compound	case	method	remark	result
TiC(110)/FE-Hf₀.₅Zr₀.₅O₂(001) (Pca2_1)/TiC(110) junction at zero bias (short circuit)	8 cation planes thick, ordered alloy, rock-salt TiC strained to fit the film, single domain, polarization counted from cubic fluorite	TASK on r2SCAN+rVV10 geometries	the same calculation in HSE06 missed its lab check; an electrode reconstructed; an interface reacted	E_C − E_F at the interface that the polarisation points away from 2.11 eV; electron barrier Φ_e at the interface with positive bound polarization charge 1.41 eV; hole barrier height for polarization directed away from the interface 3.24 eV; hole barrier height for polarization directed toward the interface 3.93 eV
short-circuit capacitor model of (001) Hf₀.₅Zr₀.₅O₂ in the monoclinic P21/c structure, contacted on both sides by RuO₂(100) with O termination	8 cation planes thick, ordered alloy, clamped to the polar phase's lattice, twofold axis a along the polar phase's long axis, rutile RuO2 strained to fit the film, abrupt single-domain model	TASK on r2SCAN+rVV10 geometries	the same calculation in HSE06 missed its lab check	conduction band offset from the electrode Fermi level, mean of both interfaces 3.35 eV; average p-type Schottky barrier height of the two interfaces 1.79 eV
orthorhombic (Pca2_1) Hf₀.₅Zr₀.₅O₂(001) ferroelectric capacitor with Mo(110) electrodes at zero bias	8 cation planes thick, ordered alloy, bcc Mo strained to fit the film, abrupt single-domain model, polarization counted from cubic fluorite, with Mo in place of all the outermost cations and 1 O added for each outermost cation at its top interface, polarized away from the top interface	r2SCAN+rVV10	the same calculation in HSE06 missed its lab check; sensitive to spin; the film became distorted at an interface	E_C − E_F at the interface that the polarisation points away from 2.73 eV; electron barrier Φ_e at the interface with positive bound polarization charge 1.42 eV; hole barrier height for polarization directed away from the interface 1.89 eV; hole barrier height for polarization directed toward the interface 3.20 eV
orthorhombic (Pca2_1) Hf₀.₅Zr₀.₅O₂(111) ferroelectric capacitor with Ru(0001) electrodes at zero bias	6 cation planes thick, ordered alloy, hcp Ru strained to the oxide's in-plane lattice, abrupt single-domain model, P relative to fluorite (cubic), top Ru electrode with its interface plane replaced by Ta, P away from the top interface	RPBE on r2SCAN+rVV10 geometries	the same calculation in HSE06 missed its lab check; an electrode reconstructed	E_C − E_F at the interface that the polarisation points away from 1.11 eV; electron barrier Φ_e at the interface with positive bound polarization charge 1.81 eV; hole barrier height for polarization directed away from the interface 3.01 eV; hole barrier height for polarization directed toward the interface 2.31 eV
capacitor at V = 0 (film: wurtzite Ga₀.₆₇Sc₀.₃₃N (0001), both electrodes: TiC (111) with C termination)	8 cation layers thick, ordered alloy with zigzag minority-cation chains, rock-salt TiC strained to match the film, single domain	PBEsol on r2SCAN+rVV10 geometries	the same calculation in HSE06 missed its lab check; the electrode is strained by up to 6.3%; an electrode reconstructed; an interface reacted	E_C − E_F at the interface that the polarisation points away from 1.23 eV; electron barrier Φ_e at the interface with positive bound polarization charge 1.36 eV; hole barrier height for polarization directed away from the interface 1.82 eV; hole barrier height for polarization directed toward the interface 1.69 eV
RuAl(110)/FE-Hf₀.₅Zr₀.₅O₂(001) (Pca2_1)/RuAl(110) junction at zero bias (short circuit)	8 cation planes thick, ordered alloy, CsCl-type RuAl strained to the film, abrupt single-domain model, polarization referenced to cubic fluorite, 1/2 F added per outermost cation at the top interface, P pointing away from the top interface	PBEsol with a finer k-mesh on r2SCAN+rVV10 geometries	the same calculation in HSE06 missed its lab check	E_C − E_F at the interface that the polarisation points away from 1.34 eV; electron barrier Φ_e at the interface with positive bound polarization charge 1.48 eV; hole barrier height for polarization directed away from the interface 2.70 eV; hole barrier height for polarization directed toward the interface 2.57 eV
a shorted capacitor of wurtzite Al0.67Sc0.33N (0001) on Pt(111) and under Au(111)	8 cation planes thick, ordered alloy with zigzag chains of the rarer cation, fcc Pt and fcc Au strained to fit the film, abrupt single-domain model, polarized toward the top interface	TASK on r2SCAN+rVV10 geometries	the same calculation in HSE06 missed its lab check	E_C − E_F at the interface that the polarisation points away from 2.24 eV; electron barrier Φ_e at the interface with positive bound polarization charge 1.84 eV; hole barrier height for polarization directed away from the interface 1.58 eV; hole barrier height for polarization directed toward the interface 1.98 eV
parallel-plate capacitor of wurtzite-type Al₀.₆₇Sc₀.₃₃N(0001) with both Mo(110) plates grounded	8 cation planes thick, ordered alloy with zigzag chains of the rarer cation, bcc Mo strained to fit the film, abrupt single-domain model, with W in place of the metal of the electrode's first plane at its top interface, polarized away from the top interface	HSE06 band edges on the r2SCAN+rVV10 line-up	this method missed its lab check	E_C − E_F at the interface that the polarisation points away from 1.35 eV; electron barrier Φ_e at the interface with positive bound polarization charge 1.77 eV; hole barrier height for polarization directed away from the interface 2.90 eV; hole barrier height for polarization directed toward the interface 2.48 eV
orthorhombic (Pca2_1) ZrO₂(111) ferroelectric capacitor with Ru(0001) electrodes at zero bias	6 cation planes thick, hcp Ru strained to fit the film, abrupt single-domain model, polarization counted from cubic fluorite, with 1 O added for each outermost cation at its top interface, polarized away from the top interface	PBEsol with a finer k-mesh on r2SCAN+rVV10 geometries	the same calculation in HSE06 missed its lab check	E_C − E_F at the interface that the polarisation points away from 2.09 eV; electron barrier Φ_e at the interface with positive bound polarization charge 1.66 eV; hole barrier height for polarization directed away from the interface 1.73 eV; hole barrier height for polarization directed toward the interface 2.16 eV
orthorhombic (Pca2_1) HfO₂(001) ferroelectric capacitor with W(110) electrodes at zero bias	8 cation planes thick, bcc W strained to fit the film, abrupt single-domain model, polarization counted from cubic fluorite, with 1/2 O removed for each outermost cation at its top interface, polarized toward the top interface	PBEsol on r2SCAN+rVV10 geometries	the same calculation in HSE06 missed its lab check	E_C − E_F at the interface that the polarisation points away from 1.47 eV; electron barrier Φ_e at the interface with positive bound polarization charge 1.26 eV; hole barrier height for polarization directed away from the interface 2.90 eV; hole barrier height for polarization directed toward the interface 3.11 eV
orthorhombic (Pca2_1) HfO₂(111) ferroelectric capacitor with Ru(0001) electrodes at zero bias	6 cation planes thick, hcp Ru strained to fit the film, abrupt single-domain model, polarization counted from cubic fluorite, with 1/2 F added for each outermost cation at its top interface, polarized away from the top interface	PBEsol on r2SCAN+rVV10 geometries	the same calculation in HSE06 missed its lab check	E_C − E_F at the interface that the polarisation points away from 2.29 eV; electron barrier Φ_e at the interface with positive bound polarization charge 2.06 eV; hole barrier height for polarization directed away from the interface 2.07 eV; hole barrier height for polarization directed toward the interface 2.30 eV
shorted FeCAP made of (001)-oriented Pca21 Hf₀.₅Zr₀.₅O₂ and (111)-oriented, titanium-terminated TiN electrodes	8 cation planes thick, ordered alloy, rock-salt TiN strained to fit the film, abrupt single-domain model, polarization counted from cubic fluorite, with 1/2 O removed and 1/2 F added for each outermost cation at its top interface, polarized away from the top interface	HSE06 band edges on the r2SCAN+rVV10 line-up	this method missed its lab check; the film became distorted at an interface	E_C − E_F at the interface that the polarisation points away from 1.35 eV; electron barrier Φ_e at the interface with positive bound polarization charge 0.83 eV; hole barrier height for polarization directed away from the interface 4.39 eV; hole barrier height for polarization directed toward the interface 4.90 eV
parallel-plate capacitor of wurtzite-type Al₀.₆₇Sc₀.₃₃N(0001) with both Au(001) plates grounded	8-cation-layer monodomain film, zigzag-chain ordering of the minority cation, abrupt interfaces, face-centered cubic gold strained to match	PBEsol on r2SCAN+rVV10 geometries	the same calculation in HSE06 missed its lab check	E_C − E_F at the interface that the polarisation points away from 1.69 eV; electron barrier Φ_e at the interface with positive bound polarization charge 1.13 eV; hole barrier height for polarization directed away from the interface 0.91 eV; hole barrier height for polarization directed toward the interface 1.47 eV
short-circuited Pt(001)/BaTiO₃(001)/Pt(001) capacitor with a tetragonal P4mm film	17 cation planes, TiO₂ termination, platinum (fcc) strained to fit the film, abrupt single-domain model, tin replacing every outermost cation at the top interface, polarization pointing to the top	RPBE on r2SCAN+rVV10 geometries	the same calculation in HSE06 missed its lab check	E_C − E_F at the interface that the polarisation points away from 0.40 eV; electron barrier Φ_e at the interface with positive bound polarization charge 1.40 eV; hole barrier height for polarization directed away from the interface 1.53 eV; hole barrier height for polarization directed toward the interface 0.53 eV
parallel-plate capacitor of wurtzite-type Al₀.₆₇Sc₀.₃₃N(0001) with both Pt(111) plates grounded	8 cation planes, zigzag-chain alloy, strained fcc platinum electrodes, atomically sharp interfaces, single domain, W interlayer substituting the first metal plane of the top electrode, polarization pointing away from the top electrode	HSE06 band edges on the r2SCAN+rVV10 line-up	this method missed its lab check	E_C − E_F at the interface that the polarisation points away from 1.03 eV; electron barrier Φ_e at the interface with positive bound polarization charge 2.62 eV; hole barrier height for polarization directed away from the interface 3.30 eV; hole barrier height for polarization directed toward the interface 1.71 eV
shorted FeCAP made of (001)-oriented Pca21 ZrO₂ and (111)-oriented, titanium-terminated TiN electrodes	8 cation planes thick, rock-salt TiN strained to fit the film, abrupt single-domain model, polarization counted from cubic fluorite, with 1/2 O removed for each outermost cation at its top interface, polarized away from the top interface	r2SCAN+rVV10	the same calculation in HSE06 missed its lab check	E_C − E_F at the interface that the polarisation points away from 0.83 eV; electron barrier Φ_e at the interface with positive bound polarization charge 0.60 eV; hole barrier height for polarization directed away from the interface 3.61 eV; hole barrier height for polarization directed toward the interface 3.85 eV
short-circuited Rh(111)/Hf₀.₅Zr₀.₅O₂(111)/Rh(111) capacitor with the film in the ferroelectric Pca2_1 phase	6 cation planes thick, ordered alloy, fcc Rh strained to fit the film, abrupt single-domain model, polarization counted from cubic fluorite, with 1 O removed for each outermost cation at its top interface, polarized toward the top interface	TASK on r2SCAN+rVV10 geometries	the same calculation in HSE06 missed its lab check	E_C − E_F at the interface that the polarisation points away from 2.27 eV; electron barrier Φ_e at the interface with positive bound polarization charge 1.59 eV; hole barrier height for polarization directed away from the interface 3.03 eV; hole barrier height for polarization directed toward the interface 3.71 eV
short-circuited Ag(001)/PbZr₀.₅Ti₀.₅O₃(001)/Ag(001) capacitor with a tetragonal P4mm film	16 cation planes thick, ending in (Zr,Ti)O2 below and PbO above, ordered alloy, fcc Ag strained to fit the film, single domain, polarized away from the top interface	PBEsol on r2SCAN+rVV10 geometries	the same calculation in HSE06 missed its lab check; an interface reacted; a band edge may be pinned at the Fermi level	E_C − E_F at the interface that the polarisation points away from 1.39 eV; electron barrier Φ_e at the interface with positive bound polarization charge 0.17 eV; hole barrier height for polarization directed away from the interface 1.02 eV; hole barrier height for polarization directed toward the interface 2.24 eV
short-circuited Pt(111)/Hf₀.₅Zr₀.₅O₂(111)/Pt(111) capacitor with the film in the ferroelectric Pca2_1 phase	6 cation planes thick, ordered alloy, fcc Pt strained to fit the film, abrupt single-domain model, polarization counted from cubic fluorite, with La in place of all the outermost cations and 1/2 O removed for each outermost cation at its top interface, polarized away from the top interface	HSE06 band edges on the r2SCAN+rVV10 line-up	this method missed its lab check	E_C − E_F at the interface that the polarisation points away from 3.77 eV; electron barrier Φ_e at the interface with positive bound polarization charge 2.76 eV; hole barrier height for polarization directed away from the interface 1.87 eV; hole barrier height for polarization directed toward the interface 2.89 eV
capacitor at V = 0 (film: wurtzite Al₀.₆₇Sc₀.₃₃N (0001), both electrodes: TiN (111) with Ti termination)	8 cation planes thick, ordered alloy with zigzag chains of the rarer cation, rock-salt TiN strained to fit the film, abrupt single-domain model, with 1 N removed and 1 O added for each outermost cation at its top interface, polarized away from the top interface	TASK on r2SCAN+rVV10 geometries	the same calculation in HSE06 missed its lab check; the electrode is strained by up to 5.6%	E_C − E_F at the interface that the polarisation points away from 1.40 eV; electron barrier Φ_e at the interface with positive bound polarization charge 2.12 eV; hole barrier height for polarization directed away from the interface 2.65 eV; hole barrier height for polarization directed toward the interface 1.93 eV
short-circuited Ir(111)/Hf₀.₅Zr₀.₅O₂(111)/Ir(111) capacitor with the film in the ferroelectric Pca2_1 phase	6 cation planes thick, ordered alloy, fcc Ir strained to fit the film, abrupt single-domain model, polarization counted from cubic fluorite, with 1/2 O removed for each outermost cation at its top interface, polarized toward the top interface	r2SCAN+rVV10	the same calculation in HSE06 missed its lab check	E_C − E_F at the interface that the polarisation points away from 2.07 eV; electron barrier Φ_e at the interface with positive bound polarization charge 1.97 eV; hole barrier height for polarization directed away from the interface 2.50 eV; hole barrier height for polarization directed toward the interface 2.61 eV
capacitor at V = 0 (film: wurtzite Zn₀.₆₇Mg₀.₃₃O (0001), both electrodes: CoSi₂ (111) with Si termination)	8 cation planes thick, ordered alloy with zigzag chains of the rarer cation, fluorite-type CoSi2 strained to fit the film, single domain	LDA on r2SCAN+rVV10 geometries	the same calculation in HSE06 missed its lab check; an electrode reconstructed; an interface reacted; a band edge is near the Fermi level in r2SCAN+rVV10, so carriers may spill into the film	E_C − E_F at the interface that the polarisation points away from -0.49 eV; electron barrier Φ_e at the interface with positive bound polarization charge -0.21 eV; hole barrier height for polarization directed away from the interface 2.14 eV; hole barrier height for polarization directed toward the interface 1.86 eV
short-circuited Au(001)/PbZr₀.₅Ti₀.₅O₃(001)/Au(001) capacitor with a tetragonal P4mm film	17 cation planes thick, ending in PbO, ordered alloy, fcc Au strained to fit the film, abrupt single-domain model	PBEsol on r2SCAN+rVV10 geometries	the same calculation in HSE06 missed its lab check	E_C − E_F at the interface that the polarisation points away from 1.93 eV; electron barrier Φ_e at the interface with positive bound polarization charge 0.84 eV; hole barrier height for polarization directed away from the interface 0.49 eV; hole barrier height for polarization directed toward the interface 1.57 eV
a shorted capacitor of polar (Pca21) HfO2 (001) between Cr(110) electrodes	8 cation planes thick, bcc Cr strained to fit the film, abrupt single-domain model, polarization counted from cubic fluorite	r2SCAN+rVV10	the same calculation in HSE06 missed its lab check; the electrode is strained by up to 5.4%; sensitive to spin	E_C − E_F at the interface that the polarisation points away from 1.68 eV; electron barrier Φ_e at the interface with positive bound polarization charge 1.82 eV; hole barrier height for polarization directed away from the interface 3.29 eV; hole barrier height for polarization directed toward the interface 3.15 eV
shorted capacitor of tetragonal (P4mm) PbTiO3 (001) between Ru(0001) electrodes	11 cation planes thick, ending in TiO2, hcp Ru strained to fit the film, abrupt single-domain model	PBEsol on r2SCAN+rVV10 geometries	the same calculation in HSE06 missed its lab check; a band edge is near the Fermi level in r2SCAN+rVV10, so carriers may spill into the film; electrons in the film probably pin an interface's barrier	E_C − E_F at the interface that the polarisation points away from 0.15 eV; electron barrier Φ_e at the interface with positive bound polarization charge 0.02 eV; hole barrier height for polarization directed away from the interface 1.54 eV; hole barrier height for polarization directed toward the interface 1.67 eV
a shorted capacitor of tetragonal (P4mm) PbTiO3 (001) between Ir(001) electrodes	16 cation planes thick, ending in TiO2 below and PbO above, fcc Ir strained to fit the film, abrupt single-domain model, polarized toward the top interface	PBEsol with a finer k-mesh on r2SCAN+rVV10 geometries	the same calculation in HSE06 missed its lab check	E_C − E_F at the interface that the polarisation points away from 0.55 eV; electron barrier Φ_e at the interface with positive bound polarization charge 0.82 eV; hole barrier height for polarization directed away from the interface 1.17 eV; hole barrier height for polarization directed toward the interface 0.89 eV
TaN(111)/t-HfO₂(100)/TaN(111) capacitor (P42/nmc film, Ta-terminated electrodes) under short-circuit boundary conditions	thickness 8 cation planes, lattice fixed to that of the polar phase, pseudocubic notation, in-plane fourfold axis along the long axis of the polar phase, rocksalt TaN electrodes matched to the film, abrupt single-domain	PBEsol with a finer k-mesh on r2SCAN+rVV10 geometries	the same calculation in HSE06 missed its lab check; an electrode reconstructed	conduction band offset from the electrode Fermi level, mean of both interfaces 0.69 eV; average p-type Schottky barrier height of the two interfaces 3.90 eV
CoSi₂(001)/Pca2_1-Hf₀.₅Zr₀.₅O₂(001)/CoSi₂(001) junction in short circuit with Si termination of both electrodes	8 cation planes thick, ordered alloy, fluorite-type CoSi2 strained to fit the film, abrupt single-domain model, polarization counted from cubic fluorite, with 1/2 N added for each outermost cation at its top interface, polarized toward the top interface	RPBE on r2SCAN+rVV10 geometries	the same calculation in HSE06 missed its lab check; the electrode is strained by up to 5.1%	E_C − E_F at the interface that the polarisation points away from 1.29 eV; electron barrier Φ_e at the interface with positive bound polarization charge 0.88 eV; hole barrier height for polarization directed away from the interface 2.85 eV; hole barrier height for polarization directed toward the interface 3.26 eV
a shorted capacitor of wurtzite AlN (0001) on Pt(111) and under Ti-ended TiN(111)	8 cation planes thick, fcc Pt and rock-salt TiN strained to fit the film, abrupt single-domain model, polarized away from the top interface	TASK on r2SCAN+rVV10 geometries	the same calculation in HSE06 missed its lab check	E_C − E_F at the interface that the polarisation points away from 2.77 eV; electron barrier Φ_e at the interface with positive bound polarization charge 4.42 eV; hole barrier height for polarization directed away from the interface 3.28 eV; hole barrier height for polarization directed toward the interface 1.63 eV
short-circuited Rh(001)/PbZr₀.₅Ti₀.₅O₃(001)/Rh(001) capacitor with a tetragonal P4mm film	17 cation planes thick, terminated by PbO, ordered solid solution, fcc rhodium strained to fit the film, single domain	r2SCAN+rVV10	the same calculation in HSE06 missed its lab check; the electrode is strained by up to 6.0%; an interface reacted	E_C − E_F at the interface that the polarisation points away from 1.19 eV; electron barrier Φ_e at the interface with positive bound polarization charge 1.27 eV; hole barrier height for polarization directed away from the interface 1.61 eV; hole barrier height for polarization directed toward the interface 1.53 eV
a shorted capacitor of polar (Pca21) Hf0.5Zr0.5O2 (001) between SrO-ended SrVO3(001) electrodes	8 cation planes thick, ordered alloy, cubic perovskite SrVO3 strained to fit the film, abrupt single-domain model, polarization counted from cubic fluorite	r2SCAN+rVV10	the same calculation in HSE06 missed its lab check; the electrode is strained by up to 6.8%; sensitive to spin	E_C − E_F at the interface that the polarisation points away from 1.54 eV; electron barrier Φ_e at the interface with positive bound polarization charge 2.27 eV; hole barrier height for polarization directed away from the interface 3.08 eV; hole barrier height for polarization directed toward the interface 2.34 eV
shorted FeCAP made of (001)-oriented Pca21 Hf₀.₅Zr₀.₅O₂ and (100)-oriented, oxygen-terminated IrO₂ electrodes	8 cation planes thick, ordered alloy, rutile IrO2 strained to fit the film, abrupt single-domain model, polarization counted from cubic fluorite, with 1/2 O removed and 1/2 F added for each outermost cation at its top interface, polarized toward the top interface	spin-polarized r2SCAN+rVV10 on geometries relaxed without spin	the same calculation in HSE06 missed its lab check; an electrode reconstructed; the film became distorted at an interface	E_C − E_F at the interface that the polarisation points away from 3.65 eV; electron barrier Φ_e at the interface with positive bound polarization charge 1.89 eV; hole barrier height for polarization directed away from the interface 0.95 eV; hole barrier height for polarization directed toward the interface 2.71 eV